With r2SCAN+rVV10 with HSE06 band edges, we obtain for a Pt<sub>3</sub>Sn(111)/lithium niobate-type LiTaO<sub>3</sub>(11−20) stack an electron barrier of 1.80 eV.